Calculated properties

Calculations on the reaction Y(HCOO)2* + F* + HCOOH(g) → Y(HCOO)3* + HF(g) at a top Y atom (originally bonded to 3 O and 3 F) on fluorinated (111) surface of cubic bixbyite Y2O3, 3.1 F atoms/nm² (1.94 nm² cell) with r2SCAN+rVV10 (remark: not checked against measurements; a state may be metastable) yield a reaction energy of the ligand's uptake of 0.14 eV.